| compound | symmetry | system | functional | 600 K electron v_avg from x = 0 to 50 nm under an applied field of 100 kV/cm [10⁷ cm/s] | longitudinal electron mobility (∥ E, Monte Carlo, 600 K) [cm²/Vs] |
|---|---|---|---|---|---|
| magnesium nitride | Pbcn, orthorhombic | bands: hse06, direction: fastest, kelvin: 600, field: 100, length: 50 | ensemble Monte Carlo (on r2SCAN's valleys corrected by HSE06) | 1.20 | 160 |